Calculated properties

Within transition-state theory on r2SCAN+rVV10, bis(cyclopentadienyl)dimethylhafnium adsorbed on β-Si<sub>3</sub>N<sub>4</sub>(0001) with 6.0 × 10¹⁴ cm⁻² OH and 6.0 × 10¹⁴ cm⁻² NH (1.50 nm² periodic slab model) (remark: not checked against measurements; the slab has a lower form) is found to have an Arrhenius E<sub>a</sub> for molecular desorption at 250 °C of 0.58 eV, a log10 of the prefactor of molecular desorption in s⁻¹ at 250 °C of 17.6, a base-10 logarithm of the rate constant for desorption of the intact molecule in s⁻¹ at 150 °C of 10.7, a base-10 logarithm of the rate constant for desorption of the intact molecule in s⁻¹ at 250 °C of 12.1 and a base-10 logarithm of the rate constant for desorption of the intact molecule in s⁻¹ at 350 °C of 12.9.